compound  space group  system  functional  electron affinity [eV]
HfTiO4  Pmn21  (100) surface, 7.8 Å film  DFT-PBE  3.45